gas-phase dissociation iPr-fmd → (CH3)2CHNCHN + iPr, parent molecule: the neutral radical of the N,N'-diisopropylformamidinato ligand; B2GP-PLYP-D3(BJ)//ωB97X-D3(BJ) (remark: not checked against measurements); ΔE_diss(0 K): 3.20 eV
removal of one fluorine atom from an isolated NbF₃ molecule to leave NbF₂; PBE0-D3(BJ)//ωB97X-D3(BJ) (remark: not checked against measurements; a ground state's spin is unsure); ΔE_diss(0 K): 5.58 eV
gas-phase dissociation SiMe(OEt) → Si(OEt) + CH3; CCSD(T)//ωB97X-D3(BJ) (remark: not checked against measurements); ΔE_diss(0 K): 3.14 eV
gas-phase dissociation BBr3(py) → BBr2(py) + Br, py: pyridine; r²SCAN-D4//ωB97X-D3(BJ) (remark: not checked against measurements); ΔE_diss(0 K): 2.84 eV
gas-phase dissociation ZrCl3(OtBu) → ZrCl2(OtBu) + Cl; PBE0-D3(BJ)//ωB97X-D3(BJ) (remark: not checked against measurements); ΔE_diss(0 K): 4.99 eV
removal of one bromine atom from an isolated AlCl₂Br molecule to leave AlCl₂; B2GP-PLYP-D3(BJ)//ωB97X-D3(BJ) (remark: not checked against measurements); ΔE_diss(0 K): 4.20 eV
gas-phase dissociation Se(NH2)(NEtMe) → Se(NEtMe) + NH2; PBE0-D3(BJ)//ωB97X-D3(BJ) (remark: not checked against measurements); ΔE_diss(0 K): 2.13 eV
gas-phase dissociation SiCl(NMe2)3 → Si(NMe2)3 + Cl; B2GP-PLYP-D3(BJ)//ωB97X-D3(BJ) (remark: not checked against measurements); ΔE_diss(0 K): 5.06 eV
gas-phase dissociation Ge(OH)(dmamp) → Ge(OH) + dmamp, dmamp: 1-dimethylamino-2-methyl-2-propoxo; ωB97M-V//ωB97X-D3(BJ) (remark: not checked against measurements); ΔE_diss(0 K): 4.49 eV
removal of one oxygen atom from an isolated CHF₂O molecule to leave CHF₂, parent molecule: difluoromethoxy radical; PBE0-D3(BJ)//ωB97X-D3(BJ) (remark: not checked against measurements); ΔE_diss(0 K): 4.26 eV
gas-phase dissociation Ru(MeCp)H → Ru(MeCp) + H; ωB97M-V//ωB97X-D3(BJ) (remark: not checked against measurements); ΔE_diss(0 K): 3.21 eV
the gas-phase dissociation CrO2Cl2 → CrOCl2 + O; r²SCAN-D4//ωB97X-D3(BJ) (remark: not checked against measurements; the double hybrid and the other functionals disagree); ΔE_diss(0 K): 4.68 eV
removal of one oxygen atom from an isolated HCO molecule to leave CH; r²SCAN-D4//ωB97X-D3(BJ) (remark: not checked against measurements); ΔE_diss(0 K): 8.52 eV
the gas-phase dissociation SnF2Br → SnF2 + Br; CCSD(T)//ωB97X-D3(BJ) (remark: not checked against measurements); ΔE_diss(0 K): 0.99 eV
removal of one bromine atom from an isolated MoBr(CO)₂ molecule to leave Mo(CO)₂; ωB97M-V//ωB97X-D3(BJ) (remark: not checked against measurements; a ground state's spin is unsure); ΔE_diss(0 K): 3.80 eV
gas-phase dissociation Rh(hfac)(CO)2 → Rh(CO)2 + hfac, hfac: hexafluoroacetylacetonato; r²SCAN-D4//ωB97X-D3(BJ) (remark: not checked against measurements); ΔE_diss(0 K): 4.49 eV
removal of CO from gaseous RhH(CO)₃ to leave RhH(CO)₂; PBE0-D3(BJ)//ωB97X-D3(BJ) (remark: not checked against measurements); ΔE_diss(0 K): 1.58 eV
the gas-phase dissociation GeH3Ph → GeH2Ph + H; r²SCAN-D4//ωB97X-D3(BJ) (remark: not checked against measurements); ΔE_diss(0 K): 3.37 eV
gas-phase dissociation In(iPr)2 → In(iPr) + iPr; B2GP-PLYP-D3(BJ)//ωB97X-D3(BJ) (remark: not checked against measurements); ΔE_diss(0 K): 0.71 eV
gas-phase dissociation TeCl(OMe) → Te(OMe) + Cl; PBE0-D3(BJ)//ωB97X-D3(BJ) (remark: not checked against measurements); ΔE_diss(0 K): 2.76 eV
gas-phase dissociation NHiPr → NiPr + H, parent molecule: isopropylaminyl radical; CCSD(T)//ωB97X-D3(BJ) (remark: not checked against measurements); ΔE_diss(0 K): 3.63 eV
the gas-phase dissociation Si(OH)3(OMe) → Si(OH)2(OMe) + OH; CCSD(T)//ωB97X-D3(BJ) (remark: not checked against measurements); ΔE_diss(0 K): 5.93 eV
gas-phase dissociation SnEt → Sn + C2H5; B2GP-PLYP-D3(BJ)//ωB97X-D3(BJ) (remark: not checked against measurements; an atom's spin-orbit lowering may be too small); ΔE_diss(0 K): 2.03 eV
removal of CO from gaseous RhH(CO) to leave RhH; B2GP-PLYP-D3(BJ)//ωB97X-D3(BJ) (remark: not checked against measurements); ΔE_diss(0 K): 2.31 eV